Calculated properties

* cinnabar-type HgSe in P3221: DFT (LDA) lowest optical phonon at the zone centre (negative if imaginary) 28.80 cm⁻¹
* TiMoSi$_{2}$C$_{4}$ in P3m1, No. 156: DFT-PBEsol lowest optical phonon at the zone centre (negative if imaginary) 92.67 cm⁻¹
* Sc$_{3}$Ag$_{2}$Hg in P4/mmm, No. 123: DFT-HSE06 lowest optical phonon at the zone centre (negative if imaginary) 64.29 cm⁻¹
* TaMoSi2 in R-3m: PET-MAD-S 1.6 (machine-learned potential) lowest optical phonon at the zone centre (negative if imaginary) 70.67 cm⁻¹
* Y2Pt4InGa in P-3m1: PET-OMat-S (machine-learned potential) lowest optical phonon at the zone centre (negative if imaginary) 54.97 cm⁻¹
* TiVSi in P4/nmm: SevenNet-0 (machine-learned potential) lowest optical phonon at the zone centre (negative if imaginary) 154.0 cm⁻¹
* SbB$_{4}$P$_{5}$ in R3m, No. 160: PET-MAD-S 1.6 (machine-learned potential) lowest optical phonon at the zone centre (negative if imaginary) 46.49 cm⁻¹
* MgPd$_{5}$Sn in P4/mmm, No. 123: rVV10 lowest optical phonon at the zone centre (negative if imaginary) 82.07 cm⁻¹
* Co6TiSi4 in P-6m2: PET-OMat-S (machine-learned potential) lowest optical phonon at the zone centre (negative if imaginary) 102.0 cm⁻¹
* ZrNbGa4 in P6/mmm: DFT-PBEsol lowest optical phonon at the zone centre (negative if imaginary) 72.75 cm⁻¹
* GaAlNSb in Pmc2$_{1}$, No. 26: PET-OMat-S (machine-learned potential) lowest optical phonon at the zone centre (negative if imaginary) 66.65 cm⁻¹
* Co2Pd2GeSi in P4mm: DFT-HSE06 (remark: doubtful) lowest optical phonon at the zone centre (negative if imaginary) -246.9 cm⁻¹
* K$_{5}$CuAs$_{2}$ in R-3m, No. 166: MACE-MPA-0 (machine-learned potential) lowest optical phonon at the zone centre (negative if imaginary) 47.86 cm⁻¹
* CdSb$_{2}$ in I4$_{1}$22, No. 98: DFT-PBEsol lowest optical phonon at the zone centre (negative if imaginary) 31.22 cm⁻¹
* Y$_{2}$W in I4/mmm, No. 139, under 8 GPa pressure: DFT-HSE06 lowest optical phonon at the zone centre (negative if imaginary) 124.5 cm⁻¹
* Pd3Co3Pt2Ni2 in P4mm: EAM (force field) lowest optical phonon at the zone centre (negative if imaginary) 47.25 cm⁻¹
* C$_{10}$H$_{12}$N$_{2}$ in Cc, No. 9: PET-OMat-S+D3(BJ) (machine-learned potential) (remark: doubtful: it relaxed to a cell whose proportions differ from the given one's by over 8%) lowest optical phonon at the zone centre (negative if imaginary) 51.41 cm⁻¹
* EuAuAg in C2/m, No. 12: SevenNet-l3i5 (machine-learned potential) lowest optical phonon at the zone centre (negative if imaginary) 42.09 cm⁻¹
* Ge3SiC2 in Imm2: GFN1-xTB (tight binding) lowest optical phonon at the zone centre (negative if imaginary) -842.0 cm⁻¹
* BaIn$_{4}$Sb$_{2}$ in C2/m, No. 12: PET-OMAD-S (machine-learned potential) lowest optical phonon at the zone centre (negative if imaginary) 26.51 cm⁻¹
* Fe$_{2}$Co$_{7}$ in P-31m, No. 162: MACE-MPA-0 (machine-learned potential) lowest optical phonon at the zone centre (negative if imaginary) 90.76 cm⁻¹
* Mg2ZnGe2O7 in P-421m: MACE-MPA-0 (machine-learned potential) lowest optical phonon at the zone centre (negative if imaginary) -147.9 cm⁻¹
* LuCu6O8 in Fm-3m: SevenNet-l3i5 (machine-learned potential) lowest optical phonon at the zone centre (negative if imaginary) 92.61 cm⁻¹
* Fe$_{5}$Pt$_{4}$Mn in Pmmm, No. 47: MACE-MPA-0 (machine-learned potential) lowest optical phonon at the zone centre (negative if imaginary) 42.57 cm⁻¹
* NaCuIn$_{2}$Se$_{4}$ in I-42m, No. 121: MACE-MPA-0 (machine-learned potential) lowest optical phonon at the zone centre (negative if imaginary) 45.01 cm⁻¹
* NaMg$_{5}$ in P6/mmm, No. 191: DFT-HSE06 lowest optical phonon at the zone centre (negative if imaginary) -67.20 cm⁻¹
* Mg$_{3}$Hg$_{3}$Se$_{5}$Te in P3m1, No. 156: DFT-PBEsol lowest optical phonon at the zone centre (negative if imaginary) 15.21 cm⁻¹
* WIrCu in I4mm, No. 107: PET-OMat-S (machine-learned potential) lowest optical phonon at the zone centre (negative if imaginary) 139.7 cm⁻¹
* Ge$_{2}$CdBr$_{6}$ in P-31m, No. 162: DFT (LDA) lowest optical phonon at the zone centre (negative if imaginary) 24.66 cm⁻¹
* Cu$_{2}$MgI$_{4}$ in Cmmm, No. 65: PET-OMAD-S+D3(BJ) (machine-learned potential) lowest optical phonon at the zone centre (negative if imaginary) 12.31 cm⁻¹
* La$_{2}$Ni$_{4}$RhB$_{4}$ in Fmmm, No. 69: MACE-MPA-0 (machine-learned potential) (remark: doubtful: it relaxed to a cell whose proportions differ from the given one's by over 8%) lowest optical phonon at the zone centre (negative if imaginary) 85.12 cm⁻¹
* Cu$_{2}$MnF$_{6}$ in C2/m, No. 12: PET-OMat-S (machine-learned potential) lowest optical phonon at the zone centre (negative if imaginary) -76.12 cm⁻¹